Simulation summary

| Formula | Symmetry | Method | Mean electron mass [electron masses] |
|---|---|---|---|
| SrMg5SeS5 | P1 | r2SCAN | 0.45 |
| ScOI | C2/m | r2SCAN+D3(BJ) | 1.57 |